Simulation summary

Cu2Al2O5 [P2/c]
functional: r2SCAN
density: 5.09 g/cm³
energy above competing phases: 46 meV/atom
cohesive energy: 5.38 eV/atom

Mg3Ru2In5 [Cm]
functional: r2SCAN
volume: 24 Å³/atom